Simulation summary

- Pb2 S1 Te1 (P3m1): LDA (remark: doubtful: the gap is so narrow that the bands may be crossed or inverted) theoretical Eg 0.09 eV
- Ba1 Te3(100) surface (P-421m), 15.8 Å thick film: PBEsol electron affinity 4.09 eV